{"compound": "wurtzite-type Al0.75Sc0.25N with lutetium substituted on 12.5% of the cation sites", "system": "unstressed, disorder represented by a single Al30Sc12Lu6N48 quasirandom cell", "method": "r²SCAN+rVV10", "remark": "this method missed its lab check", "piezoelectric coupling coefficient k_t^2 [%]": 22.3}
{"compound": "zinc- and hafnium-codoped wurtzite GaN, with 8.33% and 8.33% of cation sites occupied, respectively", "system": "(0001) film, 0% epitaxial strain, one Ga40Zn4Hf4N48 SQS supercell", "method": "r²SCAN", "remark": "not checked against measurements", "piezoelectric coupling coefficient k_t^2 [%]": 3.2}
{"compound": "wurtzite AlN with Hf on 4.17% of the cation sites and C on 4.17% of the anion sites", "system": "unstressed, disorder represented by a single Al46Hf2C2N46 quasirandom cell", "method": "LDA", "remark": "the same calculation in r2SCAN+rVV10 missed its lab check", "piezoelectric coupling coefficient k_t^2 [%]": 11.3}
{"compound": "wurtzite AlN with Zr on 6.25% of the cation sites and compensating vacancies on 2.08% of the cation sites", "system": "(0001) film at +2% biaxial strain, one quasi-random Al44Zr3N48 cell", "method": "GGA-PBEsol", "remark": "the same calculation in r2SCAN+rVV10 missed its lab check", "piezoelectric coupling coefficient k_t^2 [%]": 20.0}